DFT results

LDA on r2SCAN geometries gives the APB on (110) in gallium phosphide (GaP) (F-43m, no. 216) (laterally shifted from the ideal geometry, 3% out-of-plane tension, constant-stress work term included) (remark: not checked against measurements) a fault energy of 492 mJ/m².

LDA on r2SCAN geometries gives the extrinsic stacking fault on (0001) in ZnO (P63mc) (remark: not checked against measurements) a fault energy of 77.4 mJ/m².

PBEsol on r2SCAN geometries predicts that the (0001) I1 intrinsic stacking fault in hafnium (Hf) (P63/mmc, no. 194) (2% in-plane biaxial tension (strain)) (remark: not checked against measurements) has a fault energy of 200 mJ/m².

DFT (r2SCAN) gives the (111) CTB in CuAu (P4/mmm, no. 123) (remark: not checked against measurements) a fault energy of 4.8 mJ/m².

HSE06 on r2SCAN geometries predicts that the I2 stacking fault on (0001) in indium phosphide (InP) (P63mc, no. 186) has a fault energy of -18.7 mJ/m².

PBEsol on r2SCAN geometries predicts that the intrinsic stacking fault (ISF) on (111) in germanium (Ge) (Fd-3m, no. 227) (in a short simulation cell) (remark: the same calculation in r2SCAN missed its lab check on alloys) has a fault energy of 69.5 mJ/m².

LDA on r2SCAN geometries gives the (111) CTB in platinum (Pt) (Fm-3m, no. 225) (ε⊥ = +3% (tension positive), energies as enthalpies at the resulting constant normal stress) (remark: not checked against measurements) a fault energy of 127 mJ/m².

PBEsol on r2SCAN geometries gives the prismatic-plane stacking fault on (11-20) in gallium arsenide (GaAs) (P63mc, no. 186) (R = 1/2[1-101]) (remark: not checked against measurements) a fault energy of 409 mJ/m².

DFT (r2SCAN) predicts that the extrinsic stacking fault (ESF) on (111) in indium arsenide (InAs) (F-43m, no. 216) (remark: not checked against measurements) has a fault energy of 29.2 mJ/m² and a fault energy before relaxation of 29.8 mJ/m².

DFT (r2SCAN) predicts that the (5,2) SF on the (0001) plane of silicon carbide (SiC) (P63mc, no. 186) (4H polytype, Zhdanov symbol read in the direction of the Si-terminated face) (remark: not checked against measurements) has a fault energy of -0.8 mJ/m².

LDA on r2SCAN geometries gives the intrinsic stacking fault (ISF) on (111) in gold (Au) (Fm-3m, no. 225) (2% in-plane biaxial compression) (remark: not checked against measurements) a fault energy of 2.7 mJ/m².

PBEsol on r2SCAN geometries gives the twin lamella three spacings thick on (111) in C (Fd-3m) (both faces together) (remark: not checked against measurements) a fault energy of 197 mJ/m².